Relaxed structures from a DFT study of O2 adsorbed on Ru(0001) precovered with 5.9 CO per nm²

They can include metastable forms and reference structures, such as a clean host or a free molecule. Learned potentials proposed many of the starting structures, and made any amorphous part.

A slab (C6O8Ru64), relaxed in rev-vdW-DF2 with the first 32 atoms held:
78
Lattice="10.8425 0 0 -5.4212 9.3898 0 0 0 22.5" pbc="T T F"
Ru 0 1.565 6
Ru 2.711 1.565 6
Ru 5.421 1.565 6
Ru 8.132 1.565 6
Ru -1.355 3.912 6
Ru 1.355 3.912 6
Ru 4.066 3.912 6
Ru 6.777 3.912 6
Ru -2.711 6.26 6
Ru 0 6.26 6
Ru 2.711 6.26 6
Ru 5.421 6.26 6
Ru -4.066 8.607 6
Ru -1.355 8.607 6
Ru 1.355 8.607 6
Ru 4.066 8.607 6
Ru 1.355 0.783 8.138
Ru 4.066 0.783 8.138
Ru 6.777 0.783 8.138
Ru 9.487 0.783 8.138
Ru 0 3.13 8.138
Ru 2.711 3.13 8.138
Ru 5.421 3.13 8.138
Ru 8.132 3.13 8.138
Ru -1.355 5.477 8.138
Ru 1.355 5.477 8.138
Ru 4.066 5.477 8.138
Ru 6.777 5.477 8.138
Ru -2.711 7.825 8.138
Ru 0 7.825 8.138
Ru 2.711 7.825 8.138
Ru 5.421 7.825 8.138
Ru -0.006 1.565 10.246
Ru 2.723 6.241 10.248
Ru -4.062 8.591 10.244
Ru 1.349 8.617 10.249
Ru 8.141 1.541 10.269
Ru 2.708 1.555 10.259
Ru 5.441 1.568 10.258
Ru -1.355 3.909 10.256
Ru 1.351 3.899 10.26
Ru 4.084 3.916 10.258
Ru 6.788 3.91 10.267
Ru -2.706 6.252 10.254
Ru 0.013 6.261 10.286
Ru 5.413 6.267 10.268
Ru -1.36 8.598 10.262
Ru 4.083 8.609 10.256
Ru 6.773 0.761 12.316
Ru 9.492 0.783 12.317
Ru 5.422 3.128 12.316
Ru 4.056 5.483 12.316
Ru 5.422 7.817 12.314
Ru 1.327 0.757 12.403
Ru 4.103 0.803 12.429
Ru 2.745 3.139 12.426
Ru 8.101 3.072 12.434
Ru -0.02 3.201 12.359
Ru 1.348 5.415 12.365
Ru 6.724 5.466 12.428
Ru -2.66 7.769 12.364
Ru -0.054 7.84 12.366
Ru 2.712 7.823 12.41
Ru -1.281 5.515 12.508
O 0.068 4.636 13.76
O -1.373 7.127 13.76
C 1.074 0.607 14.282
C 4.374 0.71 14.308
C 8.186 2.852 14.317
C 2.785 3.397 14.309
C 6.564 5.63 14.314
C 2.705 7.831 14.31
O 0.936 0.523 15.427
O 4.529 0.647 15.45
O 8.238 2.727 15.465
O 2.798 3.547 15.454
O 6.477 5.719 15.462
O 2.703 7.836 15.465

A slab (C6O8Ru64), relaxed in rev-vdW-DF2 with the first 32 atoms held:
78
Lattice="10.8425 0 0 -5.4212 9.3898 0 0 0 22.5" pbc="T T F"
Ru 0 1.565 6
Ru 2.711 1.565 6
Ru 5.421 1.565 6
Ru 8.132 1.565 6
Ru -1.355 3.912 6
Ru 1.355 3.912 6
Ru 4.066 3.912 6
Ru 6.777 3.912 6
Ru -2.711 6.26 6
Ru 0 6.26 6
Ru 2.711 6.26 6
Ru 5.421 6.26 6
Ru -4.066 8.607 6
Ru -1.355 8.607 6
Ru 1.355 8.607 6
Ru 4.066 8.607 6
Ru 1.355 0.783 8.138
Ru 4.066 0.783 8.138
Ru 6.777 0.783 8.138
Ru 9.487 0.783 8.138
Ru 0 3.13 8.138
Ru 2.711 3.13 8.138
Ru 5.421 3.13 8.138
Ru 8.132 3.13 8.138
Ru -1.355 5.477 8.138
Ru 1.355 5.477 8.138
Ru 4.066 5.477 8.138
Ru 6.777 5.477 8.138
Ru -2.711 7.825 8.138
Ru 0 7.825 8.138
Ru 2.711 7.825 8.138
Ru 5.421 7.825 8.138
Ru 5.427 6.231 10.247
Ru 0.004 1.553 10.259
Ru 2.714 1.569 10.269
Ru 5.425 1.562 10.256
Ru 8.138 1.565 10.269
Ru -1.337 3.903 10.259
Ru 1.354 3.907 10.257
Ru 4.058 3.904 10.258
Ru 6.796 3.905 10.257
Ru -2.722 6.266 10.259
Ru 0.005 6.269 10.254
Ru 2.733 6.268 10.26
Ru -4.041 8.611 10.258
Ru -1.342 8.59 10.265
Ru 1.354 8.588 10.267
Ru 4.052 8.613 10.259
Ru 2.727 3.139 12.314
Ru 8.119 3.138 12.313
Ru 4.066 5.467 12.304
Ru 6.778 5.469 12.304
Ru -2.705 7.812 12.317
Ru -0.002 7.821 12.332
Ru 2.71 7.814 12.322
Ru 1.31 0.77 12.362
Ru 4.04 0.758 12.428
Ru 6.802 0.76 12.423
Ru 9.531 0.764 12.36
Ru 0.006 3.12 12.35
Ru 5.422 3.16 12.443
Ru -1.389 5.5 12.419
Ru 1.39 5.499 12.42
Ru 5.42 7.771 12.424
O -0.002 1.026 14.011
O -0.025 2.482 14.199
C 3.737 0.656 14.301
C 7.055 0.661 14.303
C 5.387 3.479 14.312
C 1.559 5.449 14.311
C -1.656 5.48 14.3
C 5.441 7.524 14.307
O 3.574 0.6 15.444
O -1.81 5.46 15.445
O 7.187 0.61 15.45
O 5.366 3.662 15.454
O 1.652 5.41 15.461
O 5.455 7.381 15.453

A slab (C6O8Ru64), relaxed in rev-vdW-DF2 with the first 32 atoms held:
78
Lattice="10.8425 0 0 -5.4212 9.3898 0 0 0 22.5" pbc="T T F"
Ru 0 1.565 6
Ru 2.711 1.565 6
Ru 5.421 1.565 6
Ru 8.132 1.565 6
Ru -1.355 3.912 6
Ru 1.355 3.912 6
Ru 4.066 3.912 6
Ru 6.777 3.912 6
Ru -2.711 6.26 6
Ru 0 6.26 6
Ru 2.711 6.26 6
Ru 5.421 6.26 6
Ru -4.066 8.607 6
Ru -1.355 8.607 6
Ru 1.355 8.607 6
Ru 4.066 8.607 6
Ru 1.355 0.783 8.138
Ru 4.066 0.783 8.138
Ru 6.777 0.783 8.138
Ru 9.487 0.783 8.138
Ru 0 3.13 8.138
Ru 2.711 3.13 8.138
Ru 5.421 3.13 8.138
Ru 8.132 3.13 8.138
Ru -1.355 5.477 8.138
Ru 1.355 5.477 8.138
Ru 4.066 5.477 8.138
Ru 6.777 5.477 8.138
Ru -2.711 7.825 8.138
Ru 0 7.825 8.138
Ru 2.711 7.825 8.138
Ru 5.421 7.825 8.138
Ru 0.027 1.562 10.245
Ru 1.359 3.919 10.249
Ru -1.336 8.618 10.249
Ru 2.715 1.55 10.265
Ru 5.415 1.57 10.265
Ru 8.149 1.571 10.251
Ru -1.349 3.903 10.278
Ru 4.081 3.917 10.256
Ru 6.781 3.901 10.258
Ru -2.702 6.261 10.253
Ru 0.002 6.263 10.292
Ru 2.715 6.256 10.255
Ru 5.433 6.28 10.257
Ru -4.074 8.604 10.258
Ru 1.372 8.601 10.257
Ru 4.075 8.596 10.251
Ru 1.361 0.781 12.312
Ru 4.089 0.782 12.313
Ru 5.427 3.13 12.317
Ru 8.114 3.112 12.316
Ru 5.425 7.839 12.324
Ru 6.77 0.837 12.434
Ru 9.527 0.795 12.405
Ru 2.742 3.09 12.425
Ru 0.024 3.201 12.369
Ru -1.332 5.405 12.373
Ru 4.095 5.486 12.416
Ru 6.815 5.464 12.416
Ru 2.663 7.781 12.356
Ru -2.686 7.857 12.406
Ru 0.066 7.863 12.381
Ru 1.295 5.523 12.514
O -0.072 4.639 13.766
O 1.365 7.148 13.762
C 9.776 0.777 14.291
C 6.558 0.912 14.318
C 2.688 2.813 14.301
C 7.108 5.219 14.28
C 4.034 5.698 14.305
C -2.597 8.15 14.282
O 9.918 0.763 15.438
O 2.652 2.653 15.445
O 7.272 5.072 15.415
O -2.545 8.323 15.424
O 6.437 0.951 15.466
O 3.991 5.825 15.45

A slab (C6O8Ru64), relaxed in rev-vdW-DF2 with the first 32 atoms held:
78
Lattice="10.8425 0 0 -5.4212 9.3898 0 0 0 22.5" pbc="T T F"
Ru 0 1.565 6
Ru 2.711 1.565 6
Ru 5.421 1.565 6
Ru 8.132 1.565 6
Ru -1.355 3.912 6
Ru 1.355 3.912 6
Ru 4.066 3.912 6
Ru 6.777 3.912 6
Ru -2.711 6.26 6
Ru 0 6.26 6
Ru 2.711 6.26 6
Ru 5.421 6.26 6
Ru -4.066 8.607 6
Ru -1.355 8.607 6
Ru 1.355 8.607 6
Ru 4.066 8.607 6
Ru 1.355 0.783 8.138
Ru 4.066 0.783 8.138
Ru 6.777 0.783 8.138
Ru 9.487 0.783 8.138
Ru 0 3.13 8.138
Ru 2.711 3.13 8.138
Ru 5.421 3.13 8.138
Ru 8.132 3.13 8.138
Ru -1.355 5.477 8.138
Ru 1.355 5.477 8.138
Ru 4.066 5.477 8.138
Ru 6.777 5.477 8.138
Ru -2.711 7.825 8.138
Ru 0 7.825 8.138
Ru 2.711 7.825 8.138
Ru 5.421 7.825 8.138
Ru -0.018 1.563 10.244
Ru -4.063 8.596 10.248
Ru 8.139 1.549 10.265
Ru 2.704 1.568 10.253
Ru 5.44 1.571 10.262
Ru -1.353 3.916 10.252
Ru 1.358 3.902 10.275
Ru 4.074 3.901 10.258
Ru 6.776 3.917 10.256
Ru -2.707 6.253 10.255
Ru 0.01 6.267 10.289
Ru 2.714 6.264 10.255
Ru 5.422 6.278 10.258
Ru -1.359 8.599 10.256
Ru 1.348 8.617 10.253
Ru 4.086 8.604 10.257
Ru 6.753 0.78 12.315
Ru 9.487 0.786 12.313
Ru 2.729 3.112 12.314
Ru 5.422 3.133 12.317
Ru 5.423 7.836 12.323
Ru 1.314 0.792 12.402
Ru 4.085 0.837 12.433
Ru 8.098 3.083 12.433
Ru -0.016 3.201 12.364
Ru 1.331 5.407 12.364
Ru 4.033 5.465 12.411
Ru 6.75 5.48 12.416
Ru -2.661 7.781 12.354
Ru -0.063 7.861 12.38
Ru 2.694 7.86 12.407
Ru -1.285 5.527 12.514
O 0.074 4.634 13.765
O -1.369 7.151 13.763
C 1.026 0.792 14.283
C 4.245 0.904 14.322
C 8.151 2.82 14.311
C 3.692 5.245 14.271
C 6.781 5.699 14.305
C 2.555 8.18 14.277
O 0.862 0.787 15.427
O 3.503 5.113 15.404
O 2.476 8.367 15.415
O 4.339 0.939 15.473
O 8.185 2.667 15.456
O 6.809 5.828 15.451

A slab (C6O8Ru64), relaxed in rev-vdW-DF2 with the first 32 atoms held:
78
Lattice="10.8425 0 0 -5.4212 9.3898 0 0 0 22.5" pbc="T T F"
Ru 0 1.565 6
Ru 2.711 1.565 6
Ru 5.421 1.565 6
Ru 8.132 1.565 6
Ru -1.355 3.912 6
Ru 1.355 3.912 6
Ru 4.066 3.912 6
Ru 6.777 3.912 6
Ru -2.711 6.26 6
Ru 0 6.26 6
Ru 2.711 6.26 6
Ru 5.421 6.26 6
Ru -4.066 8.607 6
Ru -1.355 8.607 6
Ru 1.355 8.607 6
Ru 4.066 8.607 6
Ru 1.355 0.783 8.138
Ru 4.066 0.783 8.138
Ru 6.777 0.783 8.138
Ru 9.487 0.783 8.138
Ru 0 3.13 8.138
Ru 2.711 3.13 8.138
Ru 5.421 3.13 8.138
Ru 8.132 3.13 8.138
Ru -1.355 5.477 8.138
Ru 1.355 5.477 8.138
Ru 4.066 5.477 8.138
Ru 6.777 5.477 8.138
Ru -2.711 7.825 8.138
Ru 0 7.825 8.138
Ru 2.711 7.825 8.138
Ru 5.421 7.825 8.138
Ru -1.341 3.909 10.245
Ru 6.764 3.911 10.249
Ru 2.713 6.257 10.24
Ru 1.351 8.62 10.245
Ru 4.08 8.61 10.24
Ru -0.009 1.562 10.258
Ru 2.705 1.558 10.262
Ru 5.441 1.568 10.266
Ru 8.141 1.551 10.255
Ru 1.358 3.908 10.294
Ru 4.072 3.897 10.26
Ru -2.715 6.252 10.281
Ru 0.012 6.265 10.269
Ru 5.434 6.268 10.255
Ru -4.056 8.602 10.252
Ru -1.351 8.604 10.252
Ru 6.772 0.789 12.313
Ru 9.487 0.782 12.314
Ru 5.424 3.143 12.316
Ru 1.331 0.792 12.412
Ru 4.093 0.836 12.431
Ru -0.026 3.133 12.378
Ru 2.72 3.118 12.383
Ru 8.133 3.125 12.409
Ru -1.316 5.524 12.355
Ru 1.38 5.489 12.382
Ru 4.063 5.455 12.418
Ru 6.731 5.512 12.369
Ru -0.066 7.791 12.364
Ru 2.682 7.848 12.4
Ru 5.493 7.798 12.354
Ru -2.717 7.738 12.516
C 1.291 3.943 13.789
O -1.271 6.996 13.76
O 6.686 7.001 13.766
C 1.048 0.693 14.295
C 4.26 0.881 14.321
C 8.161 3.132 14.31
C 4.198 5.374 14.315
C 2.501 8.106 14.276
O 1.336 3.922 14.979
O 0.89 0.628 15.436
O 2.401 8.256 15.418
O 4.353 0.901 15.471
O 8.181 3.134 15.464
O 4.284 5.338 15.463

A slab (C6O8Ru64), relaxed in rev-vdW-DF2 with the first 32 atoms held:
78
Lattice="10.8425 0 0 -5.4212 9.3898 0 0 0 22.5" pbc="T T F"
Ru 0 1.565 6
Ru 2.711 1.565 6
Ru 5.421 1.565 6
Ru 8.132 1.565 6
Ru -1.355 3.912 6
Ru 1.355 3.912 6
Ru 4.066 3.912 6
Ru 6.777 3.912 6
Ru -2.711 6.26 6
Ru 0 6.26 6
Ru 2.711 6.26 6
Ru 5.421 6.26 6
Ru -4.066 8.607 6
Ru -1.355 8.607 6
Ru 1.355 8.607 6
Ru 4.066 8.607 6
Ru 1.355 0.783 8.138
Ru 4.066 0.783 8.138
Ru 6.777 0.783 8.138
Ru 9.487 0.783 8.138
Ru 0 3.13 8.138
Ru 2.711 3.13 8.138
Ru 5.421 3.13 8.138
Ru 8.132 3.13 8.138
Ru -1.355 5.477 8.138
Ru 1.355 5.477 8.138
Ru 4.066 5.477 8.138
Ru 6.777 5.477 8.138
Ru -2.711 7.825 8.138
Ru 0 7.825 8.138
Ru 2.711 7.825 8.138
Ru 5.421 7.825 8.138
Ru -0.001 1.561 10.249
Ru -4.058 8.596 10.25
Ru 5.43 1.54 10.259
Ru 2.728 1.569 10.258
Ru 8.117 1.564 10.268
Ru -1.338 3.901 10.274
Ru 1.356 3.894 10.264
Ru 4.056 3.922 10.261
Ru 6.786 3.913 10.259
Ru 5.42 6.239 10.266
Ru -2.705 6.275 10.277
Ru 0.006 6.26 10.26
Ru 2.724 6.272 10.257
Ru -1.366 8.605 10.267
Ru 1.38 8.6 10.257
Ru 4.071 8.605 10.254
Ru 4.064 0.785 12.313
Ru 6.761 0.778 12.32
Ru 0.028 3.111 12.32
Ru 2.717 3.131 12.315
Ru -1.391 5.451 12.349
Ru 4.053 5.46 12.319
Ru 2.706 7.816 12.322
Ru -2.71 7.858 12.325
Ru 1.387 0.798 12.437
Ru 9.448 0.798 12.41
Ru 5.393 3.105 12.444
Ru 8.133 3.162 12.359
Ru 1.369 5.453 12.424
Ru 6.805 5.462 12.363
Ru -0.011 7.846 12.425
Ru 5.417 7.778 12.413
O -2.691 4.696 13.865
C 1.588 0.945 14.317
C 9.132 0.986 14.278
C 5.309 3.081 14.339
C 1.417 5.259 14.313
C 5.415 7.472 14.29
C -0.185 8.008 14.31
O -2.671 4.701 15.185
O 8.966 1.086 15.417
O 5.412 7.309 15.434
O 1.697 1.027 15.465
O 5.256 3.064 15.492
O 1.441 5.141 15.462
O -0.292 8.103 15.457
